Relaxed structures from a DFT study of these cases:
- an O vacancy with 2 N in place of 2 O beside it near the interface of HfO2 on Si(001)
- an O vacancy near the interface of HfO2 on Si(001)

They can include metastable forms and reference structures, such as a clean host or a free molecule. Learned potentials proposed many of the starting structures, and made any amorphous part.

A periodic cell (H4Hf39N2O87Si104, charge -1, net moment 1 μB), relaxed in HSE06:
236
Lattice="10.8885 0 0 0 10.8885 0 -0.3885 -0.5417 31.6355" pbc="T T T"
O 6.617 9.703 0.055
O 1.428 9.453 0.158
O 1.256 4.232 0.298
Si 7.706 8.471 0.418
Si 0.205 10.521 0.395
Si 5.538 10.866 0.545
Si 2.428 3.115 0.59
Si 5.896 5.013 0.741
Si 0.022 5.255 0.657
Si 2.482 8.327 0.711
Si 7.538 3.25 0.809
Si 1.25 1.374 1.705
Si 9.403 9.534 1.738
Si 4.034 4.153 1.941
Si 6.74 6.867 1.899
Si 4.017 9.62 1.895
Si 6.663 1.442 1.986
Si 9.373 4.119 1.987
Si 1.203 6.835 1.957
Si 8.12 0.046 3.188
Si 2.605 0.098 3.195
Si 10.781 2.68 3.192
Si 5.34 8.21 3.244
Si 10.703 8.218 3.233
Si 5.278 2.75 3.346
Si 2.644 5.517 3.269
Si 8.099 5.568 3.323
Si 1.221 9.603 4.546
Si 9.432 1.384 4.605
Si 1.256 4.1 4.555
Si 6.683 4.164 4.613
Si 3.964 6.886 4.631
Si 6.727 9.587 4.563
Si 3.92 1.399 4.661
Si 9.435 6.89 4.687
Si 5.341 0.036 5.944
Si 8.057 2.775 5.935
Si 2.575 8.246 5.939
Si 10.774 0.041 5.968
Si 2.582 2.784 5.988
Si 5.318 5.51 5.981
Si 10.81 5.478 5.952
Si 8.044 8.25 5.986
Si 1.225 1.418 7.326
Si 6.689 1.421 7.308
Si 3.956 4.147 7.346
Si 9.419 4.134 7.296
Si 1.251 6.861 7.327
Si 6.681 6.878 7.323
Si 3.957 9.579 7.3
Si 9.406 9.594 7.35
Si 8.058 5.506 8.643
Si 2.602 0.057 8.652
Si 8.037 0.072 8.696
Si 5.331 2.775 8.686
Si 10.761 2.785 8.673
Si 2.601 5.512 8.711
Si 5.3 8.219 8.67
Si 10.76 8.214 8.69
Si 3.937 1.41 10.027
Si 9.41 1.444 10.044
Si 6.709 4.165 10.019
Si 9.389 6.848 10.041
Si 1.247 9.594 10.025
Si 6.638 9.591 10.027
Si 1.219 4.139 10.054
Si 3.975 6.867 10.069
Si -0.1 0.083 11.381
Si 5.271 0.052 11.399
Si 2.588 2.766 11.397
Si 8.074 2.833 11.39
Si 5.343 5.486 11.411
Si 10.744 5.495 11.418
Si 2.602 8.246 11.398
Si 7.979 8.198 11.361
Si 9.357 9.594 12.626
Si 6.65 1.475 12.65
Si 3.99 4.09 12.746
Si 1.266 6.852 12.729
Si 1.234 1.439 12.805
Si 9.419 4.151 12.839
Si 6.664 6.85 12.81
Si 3.917 9.593 12.82
Si 8.052 0.16 13.921
Si 10.712 8.242 13.956
Si 5.363 2.757 14.14
Si 2.652 5.47 14.077
Si 2.581 0.1 14.21
Si -0.102 2.778 14.216
Si 7.999 5.473 14.206
Si 5.248 8.183 14.167
Si 6.668 9.706 15.245
Si 9.082 1.646 15.399
Si 9.482 6.861 15.408
Si 1.09 9.583 15.407
Si 4.008 1.448 15.586
Si 6.628 4.116 15.583
Si 1.385 4.15 15.552
Si 3.909 6.781 15.592
Si 10.269 -0.028 16.472
Si 8.141 8.438 16.465
Si 1.966 7.739 16.594
Si 0.359 5.938 16.695
Si 5.431 0.016 16.87
Si 3.144 3.204 16.959
Si 4.989 5.141 17.046
O 9.201 9.633 17.161
O 7.194 7.799 17.591
O 6.395 1.046 17.706
H 8.126 2.958 17.859
O 10.603 0.564 17.997
H 2.175 8.165 17.997
O 4.793 9.833 18.016
O -0.009 5.49 18.224
N 2.697 2.429 18.439
O 5.575 5.88 18.454
Si 7.082 2.237 18.59
Hf 5.843 8.035 19.023
Hf 9.192 10.314 19.177
Hf 1.119 1.508 19.322
N 5.978 3.158 19.444
O 7.345 9.603 19.448
O 7.997 1.197 19.636
O 3.738 7.783 19.595
O 1.553 10.328 19.551
Hf 3.5 9.893 19.74
O 10.633 2.867 19.843
O 8.551 6.178 19.827
Hf 10.102 4.853 19.909
Hf 3.985 2.995 20.144
O 9.937 8.739 20.113
O 4.438 0.833 20.303
Hf 6.757 4.992 20.32
O 2.485 4.424 20.5
O 8.457 3.781 20.578
O 6.517 7.225 20.747
O 5.23 9.387 20.733
Hf 6.373 0.23 20.835
O 10.266 0.347 20.755
O 4.794 4.96 20.995
Hf 3.164 6.397 21.036
O 2.097 1.861 21.074
Hf 8.452 7.748 21.191
Hf 9.178 2.04 21.363
Hf 0.701 9.545 21.436
O 0.35 5.205 21.5
O 1.382 7.6 21.51
O 2.75 10.006 21.676
O 7.516 9.773 21.939
O 7.24 1.701 22.025
Hf 1.606 3.662 22.239
O 4.189 2.721 22.256
O 4.253 7.341 22.344
O 6.855 4.969 22.392
O 9.108 6.23 22.386
O 10.59 2.755 22.602
O 9.993 8.586 22.647
Hf 3.339 0.797 22.652
Hf 5.59 8.665 22.697
O 5.339 0.074 22.804
O 2.975 5.222 22.896
Hf 0.137 6.657 22.984
Hf 5.033 4.429 23.167
O 7.422 7.876 23.309
O 9.115 0.7 23.381
O 0.76 10.357 23.362
O 1.997 2.043 23.585
Hf 8.606 9.668 23.727
Hf 6.817 1.434 24.032
O 0.819 4.928 24.019
Hf 7.782 5.904 24.006
Hf 0.165 1.344 24.09
O 6.242 3.261 24.274
O 1.599 7.584 24.3
O 3.199 -0.352 24.425
O 5.68 5.951 24.475
O 5.018 8.566 24.677
O 9.901 6.576 24.799
Hf 2.606 5.832 24.894
O 6.84 10.454 24.942
O 3.693 4.098 25.078
O 8.546 4.384 25.177
Hf 1.579 9.468 25.2
O 5.01 1.385 25.395
O 0.238 2.754 25.518
O 9.043 9.482 25.626
O 8.126 1.592 25.659
Hf 10.491 4.684 25.736
Hf 4.77 10.285 25.749
O 0.725 0.32 25.805
O 7.602 6.937 25.863
Hf 5.629 7.198 26.118
O 3.61 6.729 26.435
Hf 4.288 2.881 26.495
O 1.387 5.51 26.478
Hf 9.4 7.638 26.555
O 0.353 8.557 26.738
O 3.067 9.356 26.668
Hf 7.72 3.273 26.766
O 5.84 4.15 26.865
Hf 7.896 -0.175 27.018
O 6.124 9.1 27.017
O 9.715 3.306 27.318
Hf 0.387 1.739 27.353
O 2.413 2.64 27.381
O 9.884 5.878 27.48
O 4.384 0.349 27.811
O 9.725 0.386 27.771
O 6.939 1.645 27.759
Hf 2.204 6.546 28.042
O 6.003 6.712 28.15
O 8.823 8.785 28.144
O 1.348 0.129 28.507
Hf 3.029 9.823 28.591
O 7.757 4.266 28.7
O 3.575 5.238 28.697
Hf -0.194 9.665 28.655
O 4.676 2.916 28.762
Hf 5.77 4.836 28.867
O 1.638 8.351 28.931
O 6.956 -0.43 29.002
Hf 9.988 4.523 29.016
O 0.424 2.882 29.107
O 1.101 5.275 29.138
Hf 6.417 8.504 29.14
Hf 5.592 1.093 29.174
Hf 2.393 3.561 29.191
O 4.472 8.719 29.373
O 7.52 7.453 30.521
O 10.203 10.186 30.506
O 4.741 0.26 30.827
O 2.726 2.405 30.765
O 5.404 4.841 30.801
O 9.774 5.083 30.91
H 7.388 2.331 30.989
H 2.74 7.094 31.198

A periodic cell (H4Hf39N2O87Si104, charge -1, net moment 1 μB), relaxed in HSE06:
236
Lattice="10.8885 0 0 0 10.8885 0 -0.3885 -0.5417 31.6355" pbc="T T T"
O 6.626 9.736 0.081
O 1.416 9.458 0.163
O 1.232 4.229 0.312
Si 7.701 8.493 0.419
Si 0.197 10.53 0.385
Si 5.536 0.008 0.535
Si 2.419 3.125 0.576
Si 0.003 5.261 0.641
Si 5.888 5.025 0.741
Si 2.475 8.334 0.71
Si 7.528 3.262 0.814
Si 1.242 1.381 1.697
Si 9.397 9.546 1.74
Si 4.023 4.16 1.936
Si 1.187 6.839 1.947
Si 6.731 6.88 1.898
Si 4.01 9.636 1.883
Si 6.651 1.458 1.993
Si 9.358 4.133 1.987
Si 2.59 0.101 3.191
Si 8.105 0.053 3.187
Si 10.767 2.685 3.184
Si 5.324 8.219 3.237
Si 10.691 8.22 3.231
Si 5.26 2.759 3.349
Si 2.626 5.52 3.261
Si 8.081 5.574 3.327
Si 1.239 4.102 4.55
Si 1.207 9.604 4.546
Si 9.417 1.389 4.602
Si 6.666 4.167 4.62
Si 3.945 6.89 4.623
Si 6.711 9.591 4.56
Si 3.903 1.401 4.66
Si 9.421 6.894 4.687
Si 5.322 0.035 5.943
Si 8.038 2.769 5.94
Si 2.556 8.242 5.941
Si 10.753 0.04 5.965
Si 2.561 2.784 5.985
Si 5.293 5.514 5.98
Si 10.792 5.475 5.951
Si 8.024 8.251 5.983
Si 1.202 1.416 7.321
Si 6.669 1.408 7.316
Si 3.931 4.146 7.346
Si 9.4 4.131 7.297
Si 1.231 6.854 7.331
Si 6.658 6.88 7.32
Si 3.94 9.575 7.299
Si 9.384 9.591 7.349
Si 2.578 0.053 8.643
Si 8.03 5.502 8.635
Si 8.011 0.05 8.712
Si 5.308 2.771 8.681
Si 10.739 2.776 8.675
Si 2.575 5.502 8.722
Si 5.277 8.213 8.675
Si 10.733 8.206 8.689
Si 3.914 1.402 10.017
Si 9.383 1.434 10.043
Si 6.683 4.162 10.013
Si 9.358 6.836 10.04
Si 1.227 9.585 10.013
Si 1.191 4.124 10.067
Si 3.956 6.857 10.075
Si 6.616 9.56 10.058
Si 5.24 0.047 11.398
Si -0.126 0.068 11.369
Si 2.575 2.752 11.402
Si 8.044 2.83 11.382
Si 5.321 5.47 11.418
Si 10.698 5.481 11.421
Si 7.942 8.14 11.402
Si 2.575 8.239 11.39
Si 6.596 1.504 12.642
Si 9.344 9.564 12.61
Si 1.228 6.841 12.706
Si 1.22 1.406 12.794
Si 3.966 4.085 12.758
Si 3.891 9.583 12.813
Si 9.357 4.148 12.855
Si 6.636 6.772 12.882
Si 7.972 0.12 13.847
Si 10.677 8.203 13.955
Si 2.611 5.474 14.055
Si 2.554 0.076 14.219
Si 5.308 2.742 14.175
Si -0.07 2.831 14.171
Si 5.218 8.175 14.16
Si 7.948 5.369 14.341
Si 9.28 1.433 15.233
Si 6.654 9.691 15.22
Si 9.462 6.825 15.422
Si 1.091 9.516 15.393
Si 3.959 1.431 15.604
Si 1.374 4.156 15.555
Si 3.841 6.806 15.559
Si 6.49 4.019 15.795
Si 8.117 8.416 16.439
Si 10.321 -0.157 16.524
Si 1.943 7.712 16.617
Si 0.338 5.921 16.71
Si 5.465 0.036 16.835
Si 3.114 3.221 16.976
Si 4.84 5.215 17.037
O 9.191 9.588 17.166
O 7.046 7.716 17.395
O 6.473 1.102 17.573
Si 6.837 2.695 17.883
O 10.652 0.499 17.996
H 2.196 8.138 18.009
O 4.912 9.859 18.003
H 8.306 2.766 18.081
O -0.015 5.444 18.221
O 5.413 5.955 18.421
N 2.709 2.457 18.454
Hf 5.904 7.97 19.017
N 5.959 3.301 19.207
Hf 9.299 10.238 19.239
Hf 1.16 1.478 19.369
O 7.688 9.066 19.455
O 1.683 10.321 19.511
O 3.79 7.85 19.616
Hf 3.628 9.941 19.731
O 10.642 2.83 19.82
O 8.544 6.136 19.77
O 8.122 0.851 19.891
Hf 10.095 4.812 19.921
Hf 4.036 3.037 20.131
O 4.527 0.909 20.249
O 10.145 8.691 20.163
Hf 6.814 4.96 20.377
O 2.536 4.45 20.506
O 8.479 3.74 20.615
O 5.403 9.453 20.664
O 10.496 0.33 20.76
O 6.516 7.121 20.766
Hf 6.414 0.388 20.91
O 4.854 4.928 21.04
Hf 3.231 6.429 21.044
O 2.173 1.889 21.087
Hf 8.457 7.802 21.082
Hf 9.207 1.969 21.34
Hf 0.818 9.541 21.434
O 0.363 5.198 21.48
O 1.477 7.57 21.535
O 2.875 10.03 21.664
O 7.551 9.82 21.922
O 7.239 1.826 22.109
Hf 1.63 3.689 22.235
O 4.303 2.694 22.277
O 9.12 6.251 22.334
O 4.294 7.401 22.34
O 6.904 4.874 22.451
O -0.24 2.745 22.566
Hf 3.368 0.822 22.696
O 10.053 8.608 22.653
Hf 5.633 8.723 22.679
O 5.373 0.092 22.824
O 3.034 5.236 22.898
Hf 0.141 6.67 22.948
Hf 5.061 4.411 23.219
O 9.188 0.691 23.303
O 7.45 7.914 23.28
O 0.855 10.387 23.344
O 2.045 2.087 23.601
Hf 8.661 9.672 23.68
O 0.845 4.95 23.994
Hf 7.82 5.945 23.968
Hf 0.204 1.361 24.061
Hf 6.808 1.47 24.084
O 1.609 7.604 24.298
O 3.221 -0.373 24.428
O 6.249 3.287 24.481
O 5.708 5.98 24.453
O 5.072 8.589 24.673
O 9.922 6.601 24.773
Hf 2.623 5.866 24.878
O 6.854 -0.384 24.985
O 3.708 4.125 25.074
O 8.576 4.422 25.145
Hf 1.598 9.48 25.196
O 4.95 1.377 25.338
O 0.26 2.774 25.496
O 8.203 1.624 25.616
O 9.062 9.5 25.597
Hf 10.513 4.702 25.712
O 0.737 0.333 25.79
O 7.624 6.956 25.846
Hf 4.783 10.29 25.758
Hf 5.654 7.205 26.107
O 3.631 6.745 26.425
Hf 4.334 2.905 26.472
O 1.4 5.534 26.46
Hf 9.415 7.657 26.534
Hf 7.707 3.317 26.695
O 0.365 8.577 26.75
O 3.08 9.355 26.673
O 5.832 4.234 26.882
Hf 7.91 -0.152 26.972
O 6.148 9.116 27.018
Hf 0.398 1.759 27.323
O 9.71 3.322 27.286
O 2.447 2.666 27.354
O 9.896 5.894 27.458
O 6.852 1.667 27.62
O 4.38 0.367 27.803
O 9.736 0.411 27.755
Hf 2.212 6.565 28.028
O 8.825 8.805 28.124
O 6.03 6.748 28.154
O 1.358 0.146 28.495
Hf -0.189 9.69 28.634
Hf 3.037 9.836 28.59
O 7.764 4.267 28.672
O 3.586 5.274 28.704
O 4.689 2.946 28.762
Hf 5.788 4.872 28.866
O 1.659 8.363 28.938
O 6.99 -0.369 28.981
Hf 9.993 4.529 28.982
Hf 5.598 1.119 29.142
O 0.44 2.901 29.072
O 1.109 5.288 29.119
Hf 6.453 8.548 29.114
Hf 2.416 3.582 29.16
O 4.513 8.774 29.377
O 7.527 7.489 30.523
O 10.203 10.194 30.496
O 4.76 0.3 30.821
O 2.716 2.431 30.753
O 5.406 4.857 30.807
O 9.766 5.076 30.888
H 7.389 2.341 30.999
H 2.733 7.098 31.199

A periodic cell (H4Hf39N2O87Si104, charge -2), relaxed in HSE06:
236
Lattice="10.8885 0 0 0 10.8885 0 -0.3885 -0.5417 31.6355" pbc="T T T"
O 6.634 9.748 0.1
O 1.427 9.458 0.161
O 1.238 4.23 0.312
Si 7.703 8.499 0.421
Si 0.203 10.526 0.384
Si 5.55 0.024 0.551
Si 2.422 3.122 0.577
Si 0.007 5.26 0.64
Si 5.897 5.024 0.742
Si 2.486 8.338 0.714
Si 7.54 3.263 0.824
Si 1.246 1.379 1.702
Si 9.406 9.543 1.744
Si 4.031 4.156 1.937
Si 1.196 6.839 1.947
Si 6.737 6.88 1.9
Si 4.019 9.643 1.89
Si 6.667 1.464 2.013
Si 9.368 4.136 1.997
Si 2.596 0.101 3.2
Si 8.119 0.051 3.199
Si 10.776 2.684 3.194
Si 5.332 8.22 3.244
Si 10.702 8.219 3.237
Si 2.635 5.518 3.264
Si 8.088 5.577 3.335
Si 5.268 2.762 3.36
Si 9.43 1.386 4.615
Si 1.25 4.1 4.559
Si 6.675 4.168 4.633
Si 3.955 6.888 4.631
Si 1.216 9.601 4.557
Si 6.722 9.588 4.57
Si 3.912 1.4 4.67
Si 9.431 6.893 4.696
Si 5.333 0.033 5.954
Si 10.765 0.036 5.981
Si 2.571 2.782 5.998
Si 8.049 2.767 5.951
Si 5.302 5.513 5.993
Si 10.801 5.472 5.961
Si 2.566 8.239 5.952
Si 8.035 8.249 5.996
Si 1.216 1.412 7.339
Si 6.681 1.405 7.329
Si 9.412 4.126 7.311
Si 1.241 6.85 7.344
Si 6.671 6.877 7.335
Si 3.952 9.571 7.311
Si 3.942 4.142 7.36
Si 9.394 9.587 7.366
Si 2.595 0.049 8.661
Si 8.022 0.047 8.729
Si 5.32 2.767 8.696
Si 10.749 2.77 8.693
Si 2.583 5.497 8.737
Si 8.043 5.497 8.652
Si 5.29 8.21 8.69
Si 10.742 8.198 8.706
Si 3.933 1.399 10.038
Si 6.694 4.158 10.032
Si 1.236 9.582 10.025
Si 9.393 1.431 10.064
Si 1.201 4.119 10.087
Si 9.368 6.827 10.063
Si 3.966 6.853 10.089
Si 6.627 9.556 10.077
Si 5.262 0.047 11.424
Si -0.112 0.059 11.386
Si 2.586 2.743 11.42
Si 8.052 2.826 11.407
Si 5.331 5.468 11.437
Si 10.703 5.465 11.449
Si 7.955 8.137 11.423
Si 2.584 8.232 11.402
Si 9.348 9.564 12.631
Si 6.644 1.473 12.682
Si 1.244 6.828 12.721
Si 1.227 1.409 12.812
Si 3.984 4.073 12.777
Si 3.902 9.576 12.824
Si 9.382 4.114 12.895
Si 6.648 6.764 12.905
Si 8.082 0.167 13.914
Si 10.691 8.199 13.956
Si 2.622 5.46 14.074
Si 2.552 0.062 14.225
Si -0.114 2.731 14.222
Si 5.332 2.728 14.191
Si 5.23 8.181 14.176
Si 7.952 5.346 14.364
Si 6.667 9.73 15.199
Si 9.074 1.64 15.432
Si 9.452 6.835 15.422
Si 1.041 9.558 15.41
Si 1.347 4.135 15.539
Si 3.953 1.433 15.606
Si 3.821 6.832 15.572
Si 6.469 4.021 15.832
Si 8.109 8.444 16.427
Si 10.248 -0.047 16.467
Si 1.908 7.742 16.606
Si 0.332 5.921 16.696
Si 5.462 0.041 16.838
Si 3.097 3.234 16.967
Si 4.83 5.239 17.035
O 9.168 9.625 17.15
O 7.048 7.733 17.394
O 6.417 1.101 17.649
Si 6.807 2.705 17.889
O 10.655 0.508 17.986
H 2.172 8.129 18.01
O 4.902 9.845 18.001
H 8.273 2.785 18.101
O -0.021 5.451 18.217
O 5.426 5.959 18.441
N 2.699 2.456 18.451
Hf 5.9 7.979 19.002
N 5.936 3.298 19.239
Hf 9.302 10.245 19.206
Hf 1.143 1.476 19.344
O 7.681 9.076 19.457
O 1.672 10.322 19.507
O 3.777 7.85 19.618
Hf 3.613 9.937 19.716
O 10.634 2.836 19.826
O 8.525 6.146 19.764
O 8.123 0.849 19.889
Hf 10.078 4.815 19.901
Hf 4.017 3.036 20.119
O 10.142 8.696 20.138
O 4.498 0.907 20.271
Hf 6.787 4.965 20.363
O 2.521 4.457 20.5
O 8.462 3.748 20.608
O 5.389 9.46 20.656
O 10.491 0.333 20.756
O 6.503 7.146 20.783
Hf 6.406 0.391 20.888
Hf 3.219 6.432 21.035
O 2.157 1.894 21.079
O 4.836 4.945 21.05
Hf 8.451 7.809 21.058
Hf 9.194 1.977 21.323
Hf 0.803 9.544 21.416
O 0.339 5.195 21.471
O 1.458 7.567 21.53
O 2.854 10.027 21.658
O 7.534 9.824 21.922
O 7.223 1.826 22.097
Hf 1.61 3.685 22.216
O 4.296 2.697 22.277
O 9.102 6.254 22.331
O 4.266 7.406 22.345
O 6.889 4.872 22.449
O -0.258 2.746 22.565
O 10.032 8.604 22.628
Hf 3.365 0.826 22.667
Hf 5.627 8.714 22.653
O 5.365 0.09 22.82
O 3.016 5.229 22.896
Hf 0.123 6.668 22.934
Hf 5.045 4.41 23.21
O 9.166 0.697 23.301
O 7.439 7.921 23.294
O 0.818 10.373 23.345
O 2.031 2.077 23.586
Hf 8.655 9.671 23.662
Hf 0.191 1.36 24.048
O 0.827 4.952 23.988
Hf 7.802 5.948 23.955
Hf 6.793 1.47 24.068
O 1.592 7.601 24.295
O 3.201 -0.379 24.409
O 5.689 5.981 24.447
O 6.244 3.286 24.49
O 5.066 8.588 24.661
O 9.908 6.606 24.769
Hf 2.607 5.862 24.865
O 6.835 -0.372 24.989
O 3.692 4.121 25.073
O 8.565 4.426 25.133
Hf 1.58 9.481 25.176
O 4.922 1.378 25.318
O 0.247 2.774 25.487
O 8.192 1.625 25.611
O 9.036 9.496 25.588
Hf 10.498 4.702 25.702
Hf 4.766 10.29 25.732
O 0.725 0.334 25.784
O 7.606 6.942 25.853
Hf 5.637 7.207 26.096
O 3.617 6.737 26.421
Hf 4.323 2.901 26.464
O 1.386 5.527 26.452
Hf 9.395 7.656 26.525
Hf 7.686 3.321 26.674
O 0.343 8.584 26.747
O 3.069 9.347 26.654
O 5.812 4.24 26.879
Hf 7.888 -0.145 26.952
O 6.133 9.119 27.01
Hf 0.381 1.758 27.31
O 2.432 2.664 27.349
O 9.692 3.32 27.277
O 9.884 5.894 27.453
O 6.818 1.675 27.6
O 9.72 0.409 27.747
O 4.355 0.372 27.792
Hf 2.197 6.554 28.018
O 8.806 8.798 28.123
O 6.006 6.754 28.156
O 1.345 0.14 28.485
Hf -0.209 9.69 28.62
Hf 3.019 9.827 28.565
O 7.749 4.27 28.662
O 3.57 5.271 28.71
O 4.672 2.947 28.762
Hf 5.773 4.874 28.861
O 1.654 8.349 28.927
O 6.983 -0.359 28.966
Hf 9.976 4.524 28.973
Hf 5.577 1.116 29.131
O 0.422 2.894 29.066
O 1.093 5.279 29.111
Hf 6.45 8.555 29.1
Hf 2.401 3.574 29.157
O 4.516 8.815 29.382
O 7.518 7.501 30.521
O 10.205 10.184 30.494
O 2.705 2.423 30.748
O 4.787 0.33 30.844
O 5.411 4.852 30.807
O 9.765 5.065 30.886
H 7.41 2.338 31.013
H 2.747 7.101 31.204
